Simulation summary

MgCdGe2Bi2As2 (space group C2) | DFT (r2SCAN) (remark: doubtful: it includes the strain energy of another functional's geometry) | energy of mixing from MgCdGe2As4 and MgCdGe2Bi4 in the I-4 structure: 35.57 meV/atom